Calculated properties

Task: estimate the r2SCAN+rVV10 result for reconstructed bare β-Si3N4(0001) after substitution of Cl for N (0.7 N sites per nm², 3 Cl per site) (in-plane supercell area: 1.50 nm2) (remark: a rebuilt layer, which a real surface needn't reach).
Answer: highest occupied state of the slab's upper half relative to the vacuum level -6.54 eV and CBM of the slab's upper half vs. vacuum -3.39 eV

Task: estimate the r2SCAN+rVV10 result for hydroxylated monoclinic HfO2(-111), with 2.3 terminal OH and 2.3 bridging OH per nm², after replacing 3.1 OH per nm² by Br (1.31 nm² cell).
Answer: highest occupied state of the slab's upper half relative to the vacuum level -6.89 eV and CBM of the slab's upper half vs. vacuum -2.83 eV

Q: What does HSE06//r2SCAN+rVV10 give for AlN(10-10), with one NH2 on each top Al and one H on each top N, after adsorbing 4.3 HF per nm² (in-plane supercell area: 0.93 nm2)?
A: The highest occupied state of the slab's upper half relative to the vacuum level is -5.83 eV and the CBM of the slab's upper half vs. vacuum is -0.79 eV.